[r²SCAN] NaLaTi2O6 (space group P4/mmm) (remark: doubtful): m_h* (harmonic average over directions) = 1.394 m_e
[PET-OMat-S+D3(BJ) (machine-learned potential)] MgSnN2 (magnesium tin nitride) (space group P3m1, trigonal): frequency of the lowest Γ-point optical mode (negative values denote imaginary frequencies) = 127.2 cm-1
[PBEsol] Co2NiSi6 (space group P-3m1, trigonal): enthalpy of formation = -0.6 eV/atom
[PBE] ZrTiS2Se2, nanosheet, uniaxial ΔL/L_0 = +0.5% along the in-plane direction orthogonal to a shortest lattice vector: VBM depth below vacuum = 5.6 eV